| Crystal | Symmetry | Case | Theory | Result | measured |
|---|---|---|---|---|---|
| HfVO$_4$ | Pmc2$_1$, orthorhombic | +1% strain along [001], no Poisson relaxation | DFT-LDA | mean distance to the nearest neighbour 1.855 Å; shortest distance from Hf to its first shell of neighbours 1.906 Å; longest distance from Hf to its first shell of neighbours 2.091 Å | - |
| TlBPAs | R3m, rhombohedral | - | DFT (PBE) | volume 21.1 Å³/atom | - |
| Pd$_8$In$_2$Se | P4/mmm, tetragonal | shear strain of +6.75% between the [100] and [001] directions | DFT-LDA | mean distance to the nearest neighbour 2.580 Å; shortest distance from In to its first shell of neighbours 2.697 Å; longest distance from In to its first shell of neighbours 2.884 Å | - |
| CdSnAl$_4$O$_8$ | C2/m, monoclinic | - | SevenNet-l3i5 (machine-learned potential) | lowest optical phonon at the zone centre (negative if imaginary) -192.7 cm⁻¹ | - |
| Ga3AlN4 | Cm | -3% biaxial strain in the (010) plane, other dimensions held | DFT (PBE) | energy relative to the unstrained cell 29.90 meV/atom; mean in-plane stress, positive in tension -14.55 GPa | - |
| rock-salt CdTe | Fm-3m | - | PET-OMat-S (machine-learned potential) | shear modulus (Hill average) 20.27 GPa; Young's modulus (Hill average) 52.31 GPa; Poisson's ratio (Hill average) 0.290; longitudinal speed of sound in a polycrystal 3.152 km/s; transverse speed of sound in a polycrystal 1.713 km/s; elastic Debye temperature 185.5 K | CdTe (F-43m): shear modulus = 14.2 GPa, longitudinal speed of sound = 3.08 km/s; CdTe (zinc blende, F-43m): Debye temperature = 163 K (from elastic constants); CdTe (zincblende, F-43m): Young's modulus = 37 GPa, Poisson's ratio = 0.41, transverse speed of sound = 1.7 km/s (300 K) |
| Sr$_2$RuNbO$_6$ | I4/m, tetragonal | -1.5% equibiaxial strain in (001) | DFT (PBE) | strain normal to the (001) plane 1.132 % | - |
| AuCuIn$_2$O$_4$ | C2/m, monoclinic | ε_[100] = -2.4%, uniaxial | DFT (PBEsol) | electron effective mass 0.62 m_e | - |
| SrGaSO$_2$ | P4/mmm, tetragonal | - | DFT-LDA | density 5.035 g/cm³; mean distance to the nearest neighbour 2.217 Å; lattice constant a 3.976 Å; lattice constant c 4.619 Å; mean distance from the Ga site to its 4 nearest neighbours 1.988 Å | - |
| BaZrPb2O7 | Imma | - | SevenNet-l3i5 (machine-learned potential) | formation energy -1.81 eV/atom | - |
| KInP$_2$S$_7$ | C2, monoclinic | -0.75% equibiaxial strain in (001) | DFT-LDA | hole mass (harmonic mean over directions) 1.035 m_e | - |
| AgMnNbO$_4$ | P4$_1$22, tetragonal | - | PBE+U | magnetic moment 0.00 μB/atom | - |